| crystal | space group | functional | result |
|---|---|---|---|
| Tl3(SO4)F | P-43m | r2SCAN | ΔE(VB1–VB2) 0.53 eV |
| SrAg9Al2 | I4_1/amd | r2SCAN | Sr 4d projected DOS at the Fermi level (states/eV per Sr atom) 0.54; Ag 4d projected DOS at the Fermi level (states/eV per Ag atom) 0.052; Al 3p projected DOS at the Fermi level (states/eV per Al atom) 0.66 |
| Fe8Ir | I4/mmm | r2SCAN | E_form -0.08 eV atom⁻¹ |
| LiAgNp2O2Te2 | P-4m2 | r2SCAN shifted to the HSE06 gap | n∞ 2.68; electronic contribution to the dielectric constant 7.19; optical constant n at 589 nm 2.95; long-wavelength Δn 0.039; Δn at 589 nm 0.076; photon energy at which the direct absorption coefficient reaches 1 μm⁻¹ 2.45 eV |